Calculated properties

[r2SCAN+rVV10 on rescaled r2SCAN geometries] titanium mononitride (TiN) in Fm-3m, O interstitial, lowest-energy site, O coordinated by 4 Ti and 4 N, O from H2O with H2 as by-product (remark: not checked against measurements): energy of solution ΔE_sol (ZPE not included) = 4.42 eV, impurity solution energy after r2SCAN zero-point correction = 4.24 eV
[r2SCAN on r2SCAN+rVV10 geometries] porous OSG low-k dielectric (SiCOH) with Si:CH3 = 3:2 (represented by Si27C18O45H54), one N2 molecule, deepest energy well in a single cell, centered 3.17 Å from the closest atom of the undisturbed matrix, with a closest contact of 2.91 Å between N and H (remark: not checked against measurements; the glass is a bond-switching model): dissolution energy (referenced to the free gas, negative if favorable) = -0.09 eV
[r2SCAN on r2SCAN+rVV10 geometries] amorphous SiO2 (low density), one CO2 molecule, deepest energy well in a single cell, centered 2.85 Å from the closest atom of the undisturbed matrix, with a closest contact of 2.86 Å between C and O (remark: not checked against measurements; the glass is a bond-switching model): dissolution energy (referenced to the free gas, negative if favorable) = -0.23 eV
[DD-PBE0 on r2SCAN geometries] Mo atom inserted into amorphous Nb2O5, q = +2, midgap Fermi level, mean over the most stable site in each supercell (remark: not checked against measurements; a learned potential made the glass): E_sol (ref. free Mo atom) = -7.22 eV
[PBEsol on r2SCAN geometries] scandium trialuminide (Al3Sc) in Pm-3m, substitutional Ni impurity at the Sc site (remark: not checked against measurements): heat of solution of nickel (references: bulk Ni and bulk Sc) = 1.97 eV
[PBEsol on r2SCAN geometries] tungsten disilicide (WSi2) in I4/mmm, Na interstitial (remark: not checked against measurements; may not be converged with the cell's size; it pushes an atom of Si off its site): dissolution energy of Na, referenced to bulk Na = 8.24 eV
[DD-PBE0 on r2SCAN geometries] Al atom inserted into amorphous Zr2Al2O7, q = +3, midgap Fermi level, mean over the most stable site in each supercell (remark: not checked against measurements; a learned potential made the glass): E_sol (ref. free Al atom) = -7.49 eV
[PBE0-D3(BJ) on r2SCAN+rVV10 geometries] vitreous Nb2O5, one Ne atom, deepest energy well in a single cell, centered 2.89 Å from the closest atom of the undisturbed matrix, with a closest contact of 2.91 Å between Ne and O (remark: not checked against measurements; a learned potential made the glass): dissolution energy (referenced to the free gas, negative if favorable) = -0.08 eV
[DD-PBE0 on r2SCAN geometries] an extra Ga atom in amorphous SiO2 of ordinary density, built by bond switching, charge 0, mean over cells' lowest sites (remark: not checked against measurements; the glass is a bond-switching model): E_sol (ref. free Ga atom) = 0.01 eV
[RPBE on r2SCAN geometries] dititanium nitride (Ti2N) in P42/mnm, substitutional Pt impurity at the Ti site (remark: not checked against measurements): heat of solution of platinum (references: bulk Pt and bulk Ti) = 2.63 eV
[r2SCAN meta-GGA] AlOs in Pm-3m, F interstitial, energetically preferred site, F with 2 Al and 2 Os neighbors, referenced to F2 gas (remark: not checked against measurements): energy of solution ΔE_sol (ZPE not included) = 1.15 eV, ZPE-corrected solution energy = 1.18 eV
[PBEsol on r2SCAN geometries] extra La atom in hydrogenated amorphous silicon carbide (SiC:H) with 42% H, in the 0 charge state, mean over the most stable site of each cell (remark: not checked against measurements; the glass is a bond-switching model; charge or spin leaves the guest in some cells; the glass settled further in some cells): dissolution energy relative to bulk La = 1.05 eV, E_sol (ref. free La atom) = -3.69 eV
[rev-vdW-DF2 on r2SCAN+rVV10 geometries] a-SiCN:H (39 at.% H, Si36N22C28H54), one Ar atom, deepest energy well in a single cell, centered 2.36 Å from the closest atom of the undisturbed matrix, with a closest contact of 2.39 Å between Ar and H (remark: not checked against measurements; the glass is a bond-switching model): dissolution energy (referenced to the free gas, negative if favorable) = -0.05 eV
[r2SCAN+rVV10] organosilica glass (SiCOH) with equimolar CH3 and Si (model composition Si22C22O33H66), one Ar atom, deepest energy well in a single cell, centered 2.24 Å from the closest atom of the undisturbed matrix, with a closest contact of 2.85 Å between Ar and H (remark: not checked against measurements; the glass is a bond-switching model): dissolution energy (referenced to the free gas, negative if favorable) = -0.18 eV, zero-point energy (ZPE) contribution to the energy of solution = 0.01 eV
[r2SCAN meta-GGA] extra Zn atom in OSG (SiCOH) with a methyl group on every Si, in the 0 charge state, mean over the most stable site of each cell (remark: not checked against measurements; the glass is a bond-switching model): dissolution energy relative to bulk Zn = 1.40 eV, E_sol (ref. free Zn atom) = -0.07 eV
[optB86b-vdW on r2SCAN geometries] WC in P-6m2, Cu on C's site, rich limits set by the pure elements or spontaneous vacancies, ignoring other compounds (remark: not checked against measurements): solution energy of Cu under W-rich conditions, relative to bulk Cu = 5.84 eV, solution energy of Cu under C-rich conditions, relative to bulk Cu = 6.33 eV